Computed values

| formula | space group | method | remark | result |
|---|---|---|---|---|
| BaSrMgBi2 | Cmc21 | r²SCAN + SOC | The undoped crystal's own electrons and holes change the coefficient by 10 μV/K or more up to 10¹⁹ per cm³ at 600 K and up to 10¹⁹ at 900 K, and the second set's often at heavier doping and lower temperature too. Those values, of which some even have their sign reversed, hang on the gap, and on giving electrons and holes the same relaxation time. r2SCAN usually makes a gap too narrow. HSE06 gives these bands a gap of 0.32 eV | a-axis electrical conductivity per relaxation time σ/τ of the undoped material at 300 K 0.0065 ×10¹⁸ per Ω m s; a-axis electrical conductivity per relaxation time σ/τ of the undoped material at 600 K 0.29 ×10¹⁸ per Ω m s; a-axis electrical conductivity per relaxation time σ/τ of the undoped material at 900 K 1.3 ×10¹⁸ per Ω m s; σbb/τ at zero doping and T = 300 K 0.0027 ×10¹⁸ per Ω m s; σbb/τ at zero doping and T = 600 K 0.10 ×10¹⁸ per Ω m s; σbb/τ at zero doping and T = 900 K 0.44 ×10¹⁸ per Ω m s |
| Ba₅FSb₃ | I4/mcm, no. 140 | HSE06 + SOC | - | σ/τ (undoped, 600 K) 0.00037 ×10¹⁸ per Ω m s; σ/τ (undoped, 900 K) 0.016 ×10¹⁸ per Ω m s |